First-principles data

Crystal; Symmetry; Method; Result
tetragonal La5Cu4Ag; P4/mmm; r²SCAN; "Vzz at the Ag nucleus -0.48 ×10²¹ V/m²; ηQ(Ag) 0.00"
tetragonal Ca2IrInN; P4/mmm; r²SCAN; "Vzz at the Ca nucleus 3.11 ×10²¹ V/m²; ηQ(Ca) 0.82; modulus of the calcium nuclear quadrupole coupling e²Qq/h 3.07 MHz; position of the highest-frequency peak in the calcium NQR spectrum 0.610 MHz; Vzz at the In nucleus -7.94 ×10²¹ V/m²; ηQ(In) 0.00"
orthorhombic K2ThTe3O12; Pnma; r²SCAN; "mean net atomic charge of K from Bader analysis 0.90 e; mean net atomic charge of Th from Bader analysis 2.85 e; mean net atomic charge of Te from Bader analysis 3.45 e; mean net atomic charge of O from Bader analysis -1.25 e"
trigonal LiMgMoF6; P-31c; HSE06; calculated Eg^dir 4.64 eV
RbK2Mn2F7; I4/mmm; r2SCAN+U; "mean net atomic charge of Rb from Bader analysis 0.90 e; mean net atomic charge of K from Bader analysis 0.89 e; mean net atomic charge of Mn from Bader analysis 1.63 e; mean net atomic charge of F from Bader analysis -0.85 e"
trigonal PbMgMnBr6; P-31c; HSE06; maximum magnitude of the atomic-sphere moment μ(Mn) 4.55 μ_B
monoclinic Ba2RhOF6; Cc; r²SCAN; effective mass of electrons along the crystallographic c axis 0.45 m₀
monoclinic Ca3Ni2Sn4; C2/m; r²SCAN; calculated energy band gap 0.0 eV
tetragonal BaAu2Ga6; P4/mmm; r²SCAN; "optical absorption per unit volume of a small spherical particle in water between 400 and 700 nm 8.6 μm²/μm³; optical absorption per unit volume of a small spherical particle in water between 700 and 1350 nm 1.8 μm²/μm³"
triclinic Pb2Cu7(AsO4)6; P-1; r²SCAN; "valence-band effective DOS at 300 K 6e+20 per cm³; ΔE to next VB (same spin) 0.01 eV; absolute VBM↑–VBM↓ separation 0.12 eV"
monoclinic Rb3PaU2Te6; C2/m; r2SCAN+rVV10; "Pa 6d PDOS at EF (states/eV/Pa atom) 0.28; Pa 5f PDOS at EF (states/eV/Pa atom) 1.56; U 6d PDOS at EF (states/eV/U atom) 0.41; U 5f PDOS at EF (states/eV/U atom) 0.19; Te 5s PDOS at EF (states/eV/Te atom) 0.002; Te 5p PDOS at EF (states/eV/Te atom) 0.041"
rhombohedral Cs3(B12H12)I; R-3m; r²SCAN; "energy above the hull (EAH) 0.0 meV per atom; energy of cohesion 4.30 eV atom⁻¹; ρ 2.78 g/cm3; formation energy with SOC -0.523 eV atom⁻¹"